Simulation summary

Calculations on Al5 As2 N1 P2 [R3m] with hybrid DFT (HSE06) yield a theoretical VBM–CBM gap of 0.7 eV.

Calculations on Br3 Rb2 Tl1 [Immm] with hybrid DFT (HSE06) yield a theoretical VBM–CBM gap of 4.5 eV.

With M05, we obtain for Mg6 Se1 Te5 [C2/m] a theoretical VBM–CBM gap of 2.0 eV.

Calculations on Ti2Fe3Al [P4/mmm] (+3% uniaxial strain along [001]) with hybrid DFT (HSE06) yield a theoretical VBM–CBM gap of 0.0 eV.

Calculations on Hg1 Pb3 S1 Se3 [Pm] with hybrid DFT (HSE06) yield a theoretical VBM–CBM gap of 1.1 eV.

With r2SCAN+rVV10, we obtain for PtS2F2 [C2/m] (at 3 GPa) a theoretical VBM–CBM gap of 0.0 eV.

Calculations on Cd1 Cl2 S1 Sr1 [P2/m] with rev-vdW-DF2 yield a theoretical VBM–CBM gap of 1.7 eV.

With PBEsol+DMFT, we obtain for Mn1 Ni3 Sc2 [Cmmm] a theoretical VBM–CBM gap of 0.0 eV.

Calculations on weberite-type La3NbO7 [Pnma] (+1.2% (100) biaxial strain) with DFT (r2SCAN) yield a theoretical VBM–CBM gap of 3.5 eV. Measurements on unstrained La3NbO7 (phase not stated) find a band gap of 3.9 eV (powder).

Calculations on Hf2 Se6 Sn1 [C2/m] (constrained to the Hf2TiSe6 lattice) with DFT-LDA (remark: doubtful: the gap is so narrow that the bands may be crossed or inverted) yield a theoretical VBM–CBM gap of 0.1 eV.

Calculations on Ag4 Al3 Ga1 Te8 [Cm] (under uniaxial strain of -3% in the [001] direction) with DFT (r2SCAN) yield a theoretical VBM–CBM gap of 0.0 eV.

Calculations on Ga1 Mo3 Rh1 V3 [R3] with optB86b-vdW yield a theoretical VBM–CBM gap of 0.0 eV.

With HISS+SOC, we obtain for Ge2 Pt2 Y1 [P4/nmm] (under 9 GPa pressure) a theoretical VBM–CBM gap of 0.0 eV.

With MS2, we obtain for Pt2HfGe2 [I4/mmm] a theoretical VBM–CBM gap of 0.0 eV.

Calculations on Bi2 Hf2 Pd1 Ru1 [I-42d] with hybrid DFT (HSE06) (remark: doubtful: two programs disagree under PBEsol) yield a theoretical VBM–CBM gap of 0.7 eV.

Calculations on Rh3 W1 [Pm-3m] with HSEsol yield a theoretical VBM–CBM gap of 0.0 eV.